Relaxed structures from a DFT study of these cases:
- solid Os(C14H15)(C5Me5) (C14H15 has SMILES Cc1c2c(c(C)[c-]3cccc13)CCC2); molecular crystal, hypothetical packing copied from the Ru analogue
- gaseous Os(C14H15)(C5Me5) (C14H15 has SMILES Cc1c2c(c(C)[c-]3cccc13)CCC2); hypothetical packing copied from the Ru analogue

They can include metastable forms, forms that only their symmetry keeps from distorting, and reference structures, such as a clean host or a free molecule. Many lattices were held, and may come from another functional.

The crystal (OsC24H30), relaxed in rev-vdW-DF2 with the lattice free:
{"group": "P-1", "cell": {"a": 8.551, "b": 9.926, "c": 11.378, "alpha": 82.58, "beta": 84.07, "gamma": 87.82}, "sites": [["C", "2i", 0.0036, 0.8955, 0.6574], ["C", "2i", 0.0103, 0.0177, 0.2486], ["C", "2i", 0.0349, 0.3883, 0.1059], ["C", "2i", 0.0411, 0.5738, 0.3098], ["C", "2i", 0.0881, 0.3052, 0.0143], ["C", "2i", 0.1225, 0.033, 0.8083], ["C", "2i", 0.1526, 0.8367, 0.6013], ["C", "2i", 0.1526, 0.1222, 0.3753], ["C", "2i", 0.1711, 0.4281, 0.1571], ["C", "2i", 0.1756, 0.9807, 0.2243], ["C", "2i", 0.1855, 0.5124, 0.2489], ["C", "2i", 0.1962, 0.2042, 0.4678], ["C", "2i", 0.2423, 0.8881, 0.137], ["C", "2i", 0.2563, 0.2858, 0.0124], ["C", "2i", 0.2635, 0.0447, 0.3032], ["C", "2i", 0.3091, 0.3634, 0.0996], ["C", "2i", 0.3358, 0.5309, 0.2759], ["C", "2i", 0.3816, 0.4915, 0.7319], ["C", "2i", 0.3869, 0.615, 0.3665], ["C", "2i", 0.3985, 0.691, 0.9235], ["C", "2i", 0.4362, 0.0295, 0.3147], ["C", "2i", 0.437, 0.3634, 0.674], ["C", "2i", 0.4631, 0.3813, 0.1342], ["C", "2i", 0.4722, 0.4668, 0.2191], ["H", "2i", 0.0131, 0.2655, 0.9558], ["H", "2i", 0.0288, 0.5052, 0.6325], ["H", "2i", 0.0373, 0.3767, 0.755], ["H", "2i", 0.0708, 0.6499, 0.3656], ["H", "2i", 0.0856, 0.5771, 0.8732], ["H", "2i", 0.0863, 0.0497, 0.9011], ["H", "2i", 0.1076, 0.2849, 0.4837], ["H", "2i", 0.1332, 0.7357, 0.5759], ["H", "2i", 0.1654, 0.1308, 0.7599], ["H", "2i", 0.176, 0.8979, 0.0582], ["H", "2i", 0.1979, 0.902, 0.5197], ["H", "2i", 0.2075, 0.1404, 0.5538], ["H", "2i", 0.2226, 0.9598, 0.8092], ["H", "2i", 0.2407, 0.7802, 0.176], ["H", "2i", 0.2446, 0.8246, 0.663], ["H", "2i", 0.2826, 0.471, 0.8011], ["H", "2i", 0.2945, 0.6922, 0.8739], ["H", "2i", 0.3094, 0.2538, 0.4389], ["H", "2i", 0.3196, 0.7115, 0.3712], ["H", "2i", 0.3312, 0.2284, 0.9522], ["H", "2i", 0.3413, 0.5723, 0.6643], ["H", "2i", 0.3653, 0.9125, 0.1052], ["H", "2i", 0.3658, 0.6437, 0.0157], ["H", "2i", 0.3682, 0.3456, 0.6013], ["H", "2i", 0.3717, 0.5573, 0.457], ["H", "2i", 0.4253, 0.2735, 0.7422], ["H", "2i", 0.4276, 0.7974, 0.9285], ["H", "2i", 0.4619, 0.953, 0.3906], ["H", "2i", 0.4854, 0.1265, 0.3292], ["H", "2i", 0.4996, 0.0029, 0.7662], ["Os", "2i", 0.1447, 0.2004, 0.188]]}

A free molecule (24 C, 30 H and 1 Os atoms), relaxed in rev-vdW-DF2:
55
pbc="F F F"
H 1.09 -2.845 1.571
H 2.119 -2.191 2.871
H 2.852 -2.865 1.392
H 1.683 3.834 -0.271
H 0.625 3.03 -1.459
H 2.374 3.085 -1.734
H -1.615 2.65 -0.182
H -1.009 1.788 1.246
H -2.756 2.1 1.069
H -3.658 1.675 -2.613
H -2.298 1.102 -3.608
H -2.023 2.331 -2.358
H -0.875 -0.342 2.269
H -1.31 -2.051 2.067
H -2.568 -0.862 2.482
H -3.918 -1.834 -3.188
H -2.385 -2.737 -3.228
H -2.49 -1.137 -3.99
H -1.621 -3.583 0.462
H -1.972 -3.816 -1.262
H -3.305 -3.55 -0.113
H 3.112 -0.24 3.676
H 1.481 0.438 3.837
H 1.282 3.057 2.472
H 2.827 3.504 1.726
H 4.058 1.903 3.061
H 2.843 2.43 4.25
H 1.025 -1.738 -3.486
H 1.436 -2.949 -1.096
H 1.139 0.946 -3.124
C 2.125 0.272 1.777
C 2.028 1.548 1.112
C 1.943 -0.923 1.122
C 1.746 1.668 -0.227
C 2.008 -2.268 1.781
C 1.604 2.975 -0.95
C -1.836 1.832 0.519
C -2.584 1.414 -2.593
C -1.652 -1.022 1.884
C -2.819 -1.732 -3.126
C -2.27 -3.256 -0.364
C 2.417 0.497 3.246
C 2.253 2.653 2.123
C 2.977 1.933 3.277
C 1.196 -1.232 -2.539
C 1.411 -1.875 -1.269
C 1.254 0.194 -2.347
C 1.669 -0.845 -0.286
C 1.571 0.443 -0.957
C -1.993 0.527 -0.196
C -2.311 0.335 -1.593
C -1.905 -0.781 0.429
C -2.412 -1.09 -1.837
C -2.168 -1.779 -0.584
Os -0.398 -0.624 -1.139

A free molecule (24 C, 30 H and 1 Os atoms), relaxed in rev-vdW-DF2:
55
pbc="F F F"
H 3.576 -1.622 -1.678
H 1.885 -1.957 -2.084
H 2.748 -3.02 -0.944
H 0.519 1.078 4.016
H -0.293 2.023 2.741
H 1.359 2.437 3.224
H -0.524 -1.318 -3.652
H -0.834 0.279 -4.36
H -2.16 -0.899 -4.215
H -2.163 -2.79 -0.91
H -0.698 -2.321 -0.007
H -0.626 -2.525 -1.768
H -1.58 2.387 -3.912
H -2.163 3.459 -2.623
H -3.308 2.404 -3.487
H -3.238 -0.812 1.473
H -2.345 0.626 2.023
H -1.472 -0.888 1.714
H -4.06 2.608 0.004
H -2.622 3.578 -0.395
H -2.67 2.649 1.116
H 3.176 -3.383 1.32
H 1.426 -3.562 1.548
H 0.451 -1.782 3.702
H 1.781 -0.84 4.4
H 3.458 -2.325 3.479
H 2.184 -3.502 3.875
H 1.36 3.201 -2.034
H 2.169 0.678 -2.607
H 0.729 3.327 0.599
C 2.021 -1.516 1.17
C 1.547 -0.648 2.22
C 2.159 -1.099 -0.132
C 1.199 0.663 2
C 2.618 -1.976 -1.258
C 0.673 1.589 3.056
C -1.259 -0.502 -3.713
C -1.256 -2.16 -0.944
C -2.285 2.462 -3.072
C -2.294 -0.248 1.357
C -2.956 2.631 0.054
C 2.287 -2.892 1.744
C 1.484 -1.427 3.518
C 2.42 -2.624 3.256
C 1.412 2.375 -1.328
C 1.839 1.034 -1.634
C 1.074 2.442 0.069
C 1.829 0.273 -0.404
C 1.352 1.149 0.657
C -1.592 0.035 -2.357
C -1.604 -0.717 -1.121
C -2.052 1.379 -2.066
C -2.08 0.161 -0.066
C -2.36 1.454 -0.651
Os -0.243 0.975 -0.915
